Simulation summary

| compound | system | theory | remark | ΔE_seg (bulk Cu substitutional reference, negative = exothermic segregation) [eV] |
|---|---|---|---|---|
| Pd segregant at the Σ11 (113)[1-10] STGB in fcc Cu | substituted for the most compressed Cu atom, one solute atom per 0.85 nm² of grain boundary | r²SCAN | this method missed its lab check | 0.04 |